First-principles data

At the PET-MAD-S 1.6 (machine-learned potential) level, Li2RaPbSe4 (space group I-42m) shows a lowest zone-center optical phonon frequency (negative if imaginary) of 52.53 cm⁻¹.

At the HSE03 level, ScTi2Nb3Mo3Ga3 (space group Cmm2) shows a mean atomic volume of 16.5 A^3/atom.